First-principles data

PbGe9Si2 in P3m1, #156
functional: PET-MAD-S 1.6 (machine-learned potential)
C44: 28.83 GPa
VRH Poisson's ratio: 0.259
longitudinal sound velocity vl (polycrystalline): 4.482 km/s
vt (polycrystal): 2.556 km/s
Debye temperature ΘD from the average sound velocity: 293.9 K

CrB-type YGe in Cmcm, +0.8% biaxial strain in the (001) plane
functional: rSCAN
V/N: 22.9 Å³ per atom

GaAl2P3 in Imm2, #44, +2% (001) biaxial strain
functional: r2SCAN
V/N: 20.8 Å³ per atom

MoNi2 in P6/mmm, #191
functional: PBEsol
Debye temperature ΘD from the average sound velocity: 483.0 K

MgMoO4 in C2/c, #15
functional: HSE06
mean distance between the magnesium site and the 2 closest atoms: 1.988 Å

Co3Ge in Pm-3m, #221
functional: mBEEF
DOS near EF (about ±0.2 eV): 1.269 states/eV per atom
average vF: 2.452 10⁵ m/s
spin polarization near the Fermi level: -59.77 %
maximum atom-resolved spin moment: 1.648 μ_B

Hf4AuN2S in P-6m2, #187
functional: PBEsol
DOS near EF (about ±0.2 eV): 0.400 states/eV per atom
polycrystalline shear modulus in the Voigt-Reuss-Hill approximation: 102.3 GPa
isotropic Young's modulus in the Voigt–Reuss–Hill (VRH) scheme: 262.2 GPa
C11: 312.5 GPa
C12: 129.3 GPa
C13: 142.7 GPa

Cu3TaSe3Te in R3m, #160
functional: PET-OMAD-S+D3(BJ) (machine-learned potential)
C44: 30.63 GPa
VRH Poisson's ratio: 0.257
longitudinal sound velocity vl (polycrystalline): 3.272 km/s
vt (polycrystal): 1.873 km/s
Debye temperature ΘD from the average sound velocity: 224.0 K